Simulation summary

Compound	Symmetry	Theory	Result
MnS2	P2_1/m	r2SCAN+rVV10	mean atoms-in-molecules (AIM) charge on Mn 1.33 e; mean atoms-in-molecules (AIM) charge on S -0.67 e
Mn2Ru	P63/mmc	DFT-r2SCAN	EFG tensor eigenvalue Vzz for Ru 1.92 ×10²¹ V/m²; Ru-site field-gradient asymmetry parameter 0.27; magnitude of e²qQ/h at the Ru site 21.4 MHz; highest NQR transition frequency for Ru 6.32 MHz
TiCo4Au	F-43m	DFT-r2SCAN	Ti magnetic moment -0.85 Bohr magnetons; Co magnetic moment 1.86 Bohr magnetons
Ni2Pt	Pnma	DFT-r2SCAN	(ρλ)_max (worst transport axis) 13.4 ×10⁻¹⁶ Ω m²; spin polarization of the current 39 %